Calculations on Ta$_{2}$W$_{4}$C$_{3}$N$_{3}$ (space group No. 8) with DFT-r2SCAN yield a mean separation ⟨d⟩ between nitrogen and its 6 closest neighbors of 2.211 Å and a mean separation ⟨d⟩ between carbon and its 6 closest neighbors of 2.208 Å. Calculations on Nb$_{2}$AsN (space group No. 7) with DFT-r2SCAN yield a mean separation ⟨d⟩ between nitrogen and its 6 closest neighbors of 2.370 Å and a mean separation ⟨d⟩ between arsenic and its 6 closest neighbors of 2.642 Å. With DFT-PBEsol, we obtain for YSc3In2P5N (space group C2/m) a mean separation ⟨d⟩ between nitrogen and its 6 closest neighbors of 2.436 Å and a mean separation ⟨d⟩ between phosphorus and its 6 closest neighbors of 2.702 Å.